HSE06 on r2SCAN+rVV10 geometries run on wurtzite ZnO with Na on 4.17% of the cation sites and compensating vacancies on 2.08% of the O sites, stress-free, one quasi-random Zn46Na2O47 cell, uniform polarization reversal through the layered hexagonal structure finished: calculated band gap (at the transition state) = 2.50 eV
RPBE on r2SCAN geometries run on W2C in P-31m, V in solid solution, element-rich limits at μi = μi(pure element) or where a vacancy formation energy reaches zero, other compounds neglected (remark: not checked against measurements) finished: equilibrium interstitial diffusion activation energy Q in the W-rich limit, measured from its lowest-energy site = 6.15 eV, equilibrium interstitial diffusion activation energy Q in the C-rich limit, measured from its lowest-energy site = 6.20 eV
DFT (PBEsol) run on Sn 4-atom cluster supported on TiN(111) with a complete O layer occupying the next layer of N sites, non-reacted adsorption configuration (remark: the same calculation in r2SCAN+rVV10 missed its lab check; an idealized termination) finished: total energy difference, heaped or upright configuration minus flat-lying configuration = 1.07 eV
DFT (r2SCAN) run on W at the Σ7 (321)[-111] symmetric tilt grain boundary in fcc Ir, 1.21 solute atoms per nm² (remark: this method missed its lab check; the solute's site lies off the boundary plane) finished: lowest segregation energy E_seg,min with respect to the most stable solute site in bulk Ir (negative if bound) = -0.01 eV
transition-state theory with Eckart tunneling on ωB97M-V//ωB97X-D3(BJ) run on the gas-phase protolysis Hf(N(CH3)2)3Cp + HI → Hf(N(CH3)2)3I + CpH (remark: this method missed its lab check on rates; a far lower saddle may exist) finished: decadic logarithm of the reaction rate constant in cm³ per molecule per second at 100 °C in the high-pressure limit = -30.6, decadic logarithm of the reaction rate constant in cm³ per molecule per second at 200 °C in the high-pressure limit = -27.1, decadic logarithm of the reaction rate constant in cm³ per molecule per second at 300 °C in the high-pressure limit = -24.8, decadic logarithm of the reaction rate constant in cm³ per molecule per second at 400 °C in the high-pressure limit = -23.2
hybrid DFT (HSE06) run on C substituting for O, with H added, near the a-Al2O3/a-InGaZn4O7 interface, depth in a-InGaZn4O7 = 1.9 Å, relative to interface 1 (remark: one site in one model; the passivant doesn't stay bonded at the defect; this method missed its lab check) finished: isotropic C-13 hyperfine parameter of the atom with the largest spin population, charge +4 = -26.4 MHz
DFT (r2SCAN) run on amorphous In-Ga-Zn oxide (In:Ga:Zn = 2:1:1), O atom (bonded to 2 In and 2 Ga; 3.92 Å from the defect) at an O vacancy with one H 3.4 Å away (charge -1; as H on metal; the missing O was bonded to 3 In and 1 Zn; the metals nearest to the vacant site are Ga at 1.6 Å, In at 1.7 Å, In at 2.4 Å, Zn at 3.0 Å and In at 3.6 Å) (remark: such values missed their lab check; a learned potential made the glass; metals trap two of the electrons, and in HSE06 such forms are almost never as stable as charge +1) finished: C_Q(¹⁷O) = -2.61 MHz, EFG asymmetry parameter η = 0.53
r2SCAN+rVV10 run on Si0.5Ge0.5(100)(2×1) with two H per dimer (one on each atom), etch step (*GeH)(*Si)2Si(OH) + H2O(g) + H2O(g) → (*Si)2Si(OH)2 + *GeH2 + H2O(g) (H2O breaking the Si-Ge dimer bond, with a second H2O as the proton's relay), initial coordination shell of Si: O at 1.66 Å, two Si at 2.35 and 2.36 Å, Ge at 2.47 Å, rupture of the 2.47 Å bond, supercell area 1.22 nm² (remark: not checked against measurements; one random arrangement of the alloy) finished: co-adsorption energy of the two reactant molecules (negative if bound) = -0.92 eV, ΣE(isolated products) − ΣE(isolated reactants) = -1.03 eV, reaction energy from separated reactants to adsorbed products = -1.36 eV, energy required to desorb the volatile reaction product = 0.33 eV
r2SCAN+rVV10 run on amorphous InGaZnO4 slab bearing 6.9 OH per square nanometer of surface, band of the bend of OH bonded to two Zn (the lower in wavenumber of 2 such; 2 modes per cell) at the reacting site after the step O-MoO2Cl* + H2O → O-MoO2(OH)* + HCl (earlier: MoO2Cl2 binds at O-H and loses Cl as HCl), computational cell 1.2 nm² in area (remark: such values missed their lab check in r2SCAN+rVV10; one small patch, and a learned potential made the glass; the product may have lower forms) finished: lower end of the band's harmonic frequency range = 764 cm⁻¹, ν̃_harm of the band's highest-wavenumber component = 780 cm⁻¹, harmonic frequency (E ⊥ surface) = 777 cm⁻¹, harmonic frequency for in-plane polarization = 767 cm⁻¹
r2SCAN+rVV10 on rev-vdW-DF2 geometries run on bare tetragonal SrTiO3(001), SrO-ended, ordered monolayer of C6H6O (R-OH → RO* + H*, R = phenyl, H* on a surface anion) (remark: this kind of calculation missed its lab check) finished: grafting density giving the lowest per-molecule energy (of 2.2, 3.3 and 4.95) = 2.20 molecules/nm²
r2SCAN on HSE06 geometries run on β-Ga2O3 in C2/m, Mo on Ga's site, charge +1, spin 1, on the Ga site with 6 O at a mean 2.00 Å, about C1 symmetry, nucleus: Ga with 4 O at 1.82 to 1.87 Å, 3.4 Å from the atom with the most spin (remark: the isotropic part lacks core polarization; in a test radical the isotropic part was over 25% off the all-electron value) finished: isotropic hf interaction constant a of ⁶⁹Ga = 33.7 MHz, ⁶⁹Ga anisotropic hyperfine parameter b (A∥ = a + 2b) = 1.68 MHz
ωB97M-V/SMD//B3LYP-D4 run on acidic Zn–Se hydrolysis (cluster: Zn(OH)(H2O)2-SeH, model for: ZnSe, etchant: aq. H3O⁺), 3 extra explicit H2O, [etchant] = 1 M, hydrolysis pathway (remark: this method missed its lab check; includes the metal's uptake of water; the metal may hold too few waters) finished: ΔEel(separated reactants → reactant complex) = -125.8 kJ mol⁻¹, ΔE‡ for Zn–Se cleavage relative to separated reactants = -78.7 kJ mol⁻¹, electronic energy change from the isolated reactants to the product complex = -91.3 kJ mol⁻¹